1. yttrium copper oxide Y3CuO6 in C2/m: r²SCAN+rVV10 V_zz(Cu) -11.70 10²¹ V/m², copper quadrupole asymmetry parameter 0.39, ⁶³Cu NQR frequency 31.92 MHz, magnitude of the electric quadrupole coupling constant of the ⁶³Cu nucleus 62.25 MHz